DFT results

bare Rh(111), ordered monolayer of the thiol C6H6S (R-SH → RS* + ½ H2, R = phenyl), 4.02 molecules per nm², 2 per cell | r2SCAN+rVV10 on rev-vdW-DF2 geometries (remark: this kind of calculation missed its lab check; such changes were mostly too negative; a ring has leant over, and binds through its carbons) | work function shift relative to the uncoated surface: -1.85 eV
pristine (0001) facet of Ru, ordered monolayer of the thiol C18H38S (R-SH → RS* + ½ H2, R = octadecyl), molecules packed at 5.29 per nm², 1 to a cell | BEEF-vdW on rev-vdW-DF2 geometries (remark: this kind of calculation missed its lab check; such changes were mostly too negative) | work function shift relative to the uncoated surface: -2.26 eV
bare ZrN(100) surface, ordered monolayer of the carboxylic acid C5H10O2 (R-COOH → RCOO* + ½ H2, R = butyl), molecules packed at 4.77 per nm², 1 to a cell | optB88-vdW on rev-vdW-DF2 geometries (remark: this kind of calculation missed its lab check; such changes were mostly too negative; noisy by about 0.05 eV) | work function shift relative to the uncoated surface: 0.19 eV
pristine (110) facet of Cu, ordered monolayer of the phosphonic acid C10H6F17O3P (R-PO(OH)2 → RPO3H* + ½ H2, R = 1H,1H,2H,2H-perfluorodecyl), molecules packed at 2.79 per nm², 1 to a cell | BEEF-vdW on rev-vdW-DF2 geometries (remark: this kind of calculation missed its lab check; such changes were mostly too negative; a thicker slab binds a little more weakly) | work function shift relative to the uncoated surface: 0.26 eV
bare Al(111), ordered monolayer of the phosphonic acid C11H26NO3P (R-PO(OH)2 → RPO3H* + ½ H2, R = 11-aminoundecyl), 3.63 molecules per nm², 1 per cell | BEEF-vdW on rev-vdW-DF2 geometries (remark: this kind of calculation missed its lab check; such changes were mostly too negative; a thicker slab binds a little more weakly) | work function shift relative to the uncoated surface: -2.25 eV
H-terminated Si(111) (one H per surface Si atom), ordered monolayer of the alkene C9H10 (Si-H* + R-CH=CH2 → Si-CH2CH2R*, R = benzyl), molecules packed at 3.13 per nm², 2 to a cell | rev-vdW-DF2 (remark: this kind of calculation missed its lab check; such changes were mostly too negative) | surface-dipole contribution to the work function change on coating (vacuum-level step, no band bending): -0.45 eV
bare TiN(100) surface, ordered monolayer of the amine C10H6F17N (R-NH2 → RNH2*, R = 1H,1H,2H,2H-perfluorodecyl), molecules packed at 2.8 per nm², 1 to a cell | rev-vdW-DF2 (remark: this kind of calculation missed its lab check; such changes were mostly too negative) | work function shift relative to the uncoated surface: -0.35 eV
clean rutile GeO2 (110) surface, ordered monolayer of the alcohol C8H18O (R-OH → RO* + H*, R = octyl, H* on a surface anion), molecules packed at 4.2 per nm², 3 to a cell | BEEF-vdW on rev-vdW-DF2 geometries (remark: this kind of calculation missed its lab check; sensitive to the slab's thickness; such changes were mostly too negative; protons moved, so the layer isn't quite the equation's product) | surface-dipole contribution to the work function change on coating (vacuum-level step, no band bending): -2.26 eV
clean rutile TiO2 (110) surface, ordered monolayer of the carboxylic acid C7HF5O2 (R-COOH → RCOO* + H*, R = pentafluorophenyl, H* on a surface anion), molecules packed at 3.49 per nm², 2 to a cell | BEEF-vdW on rev-vdW-DF2 geometries (remark: this kind of calculation missed its lab check; sensitive to the slab's thickness; such changes were mostly too negative) | surface-dipole contribution to the work function change on coating (vacuum-level step, no band bending): 0.21 eV
bare ZnO(10-10) in the wurtzite structure, ordered monolayer of the carboxylic acid C12H24O2 (R-COOH → RCOO* + H*, R = undecyl, H* on a surface anion), molecules packed at 4.47 per nm², 3 to a cell | BEEF-vdW on rev-vdW-DF2 geometries (remark: this kind of calculation missed its lab check; such changes were mostly too negative) | surface-dipole contribution to the work function change on coating (vacuum-level step, no band bending): -0.44 eV
pristine (0001) facet of Co, ordered monolayer of the carboxylic acid C11H5F17O2 (R-COOH → RCOO* + ½ H2, R = 1H,1H,2H,2H-perfluorodecyl), molecules packed at 3.81 per nm², 2 to a cell | optB88-vdW on rev-vdW-DF2 geometries (remark: this kind of calculation missed its lab check; such changes were mostly too negative; noisy by about 0.05 eV) | work function shift relative to the uncoated surface: 0.73 eV
pristine (111) facet of Ir, ordered monolayer of the carboxylic acid C12H24O3 (R-COOH → RCOO* + ½ H2, R = 11-hydroxyundecyl), molecules packed at 5.24 per nm², 1 to a cell | BEEF-vdW on rev-vdW-DF2 geometries (remark: this kind of calculation missed its lab check; such changes were mostly too negative) | work function shift relative to the uncoated surface: -1.77 eV
pristine (111) facet of Au, ordered monolayer of the carboxylic acid C8H8O2 (R-COOH → RCOO* + ½ H2, R = benzyl), molecules packed at 3.92 per nm², 2 to a cell | optB88-vdW on rev-vdW-DF2 geometries (remark: this kind of calculation missed its lab check; such changes were mostly too negative; noisy by about 0.05 eV; without the herringbone reconstruction) | work function shift relative to the uncoated surface: -0.60 eV
pristine (111) facet of Ni, ordered monolayer of the thiol C11H22S (R-SH → RS* + ½ H2, R = undec-10-enyl), molecules packed at 3.85 per nm², 1 to a cell | optB88-vdW on rev-vdW-DF2 geometries (remark: this kind of calculation missed its lab check; such changes were mostly too negative; noisy by about 0.05 eV) | work function shift relative to the uncoated surface: -1.07 eV
bare rutile SnO2(110), ordered monolayer of the sulfonic acid C10H5F17O3S (R-SO3H → RSO3* + H*, R = 1H,1H,2H,2H-perfluorodecyl, H* on a surface anion), 3.11 molecules per nm², 2 per cell | optB88-vdW on rev-vdW-DF2 geometries (remark: this kind of calculation missed its lab check; sensitive to the slab's thickness; such changes were mostly too negative) | surface-dipole contribution to the work function change on coating (vacuum-level step, no band bending): 0.09 eV
pristine (0001) surface of hexagonal La2O3, ordered monolayer of the amine C10H6F17N (R-NH2 → RNH2*, R = 1H,1H,2H,2H-perfluorodecyl), molecules packed at 2.49 per nm², 1 to a cell | r2SCAN+rVV10 on rev-vdW-DF2 geometries (remark: this kind of calculation missed its lab check; such changes were mostly too negative) | surface-dipole contribution to the work function change on coating (vacuum-level step, no band bending): -0.55 eV
bare GaN(10-10), ordered monolayer of the carboxylic acid C19H38O2 (R-COOH → RCOO* + H*, R = octadecyl, H* on a surface anion), 2.43 molecules per nm², 2 per cell | rev-vdW-DF2 (remark: this kind of calculation missed its lab check; such changes were mostly too negative) | surface-dipole contribution to the work function change on coating (vacuum-level step, no band bending): -1.09 eV
bare Ag(111), ordered monolayer of the thiol C11H22S (R-SH → RS* + ½ H2, R = undec-10-enyl), 4.63 molecules per nm², 1 per cell | BEEF-vdW on rev-vdW-DF2 geometries (remark: this kind of calculation missed its lab check; without the metal adatoms that real thiolates bind; such changes were mostly too negative) | work function shift relative to the uncoated surface: 0.00 eV
pristine (111) facet of Pt, ordered monolayer of the thiol C7H8S (R-SH → RS* + ½ H2, R = benzyl), molecules packed at 4.28 per nm², 2 to a cell | r2SCAN+rVV10 on rev-vdW-DF2 geometries (remark: this kind of calculation missed its lab check; such changes were mostly too negative) | work function shift relative to the uncoated surface: -2.19 eV
clean α-Al2O3(1-102) surface, ordered monolayer of the sulfonic acid C12H26O3S (R-SO3H → RSO3* + H*, R = dodecyl, H* on a surface anion), molecules packed at 4.11 per nm², 1 to a cell | BEEF-vdW on rev-vdW-DF2 geometries (remark: this kind of calculation missed its lab check; such changes were mostly too negative) | surface-dipole contribution to the work function change on coating (vacuum-level step, no band bending): -1.11 eV
pristine (111) facet of Pd, ordered monolayer of the amine C12H27N (R-NH2 → RNH2*, R = dodecyl), molecules packed at 5.09 per nm², 1 to a cell | BEEF-vdW on rev-vdW-DF2 geometries (remark: this kind of calculation missed its lab check; r2SCAN+rVV10's magnetism here may be an artefact; such changes were mostly too negative) | work function shift relative to the uncoated surface: -3.13 eV
bare AlN(10-10) surface, ordered monolayer of the carboxylic acid C12H25NO2 (R-COOH → RCOO* + H*, R = 11-aminoundecyl, H* on a surface anion), molecules packed at 4.32 per nm², 2 to a cell | rev-vdW-DF2 (remark: this kind of calculation missed its lab check; such changes were mostly too negative) | surface-dipole contribution to the work function change on coating (vacuum-level step, no band bending): -0.95 eV
4H-SiC(0001):OH, with a 1:1 ratio of OH to top-layer Si atoms, ordered monolayer of the silanetriol C12H25F3O3Si (O-H* + R-Si(OH)3 → O-Si(OH)2R* + H2O, R = 12,12,12-trifluorododecyl), molecules packed at 4.88 per nm², 2 to a cell | optB88-vdW on rev-vdW-DF2 geometries (remark: this kind of calculation missed its lab check; on the hexagonally stacked one of this polytype's two terraces; such changes were mostly too negative; the silanes aren't cross-linked; the uncoated slab has two close forms, which differ in work function) | surface-dipole contribution to the work function change on coating (vacuum-level step, no band bending): 2.66 eV
bare NiAl(110) surface, ordered monolayer of the thiol C7H8S (R-SH → RS* + ½ H2, R = benzyl), molecules packed at 3.46 per nm², 2 to a cell | r2SCAN+rVV10 on rev-vdW-DF2 geometries (remark: this kind of calculation missed its lab check; such changes were mostly too negative) | work function shift relative to the uncoated surface: -1.11 eV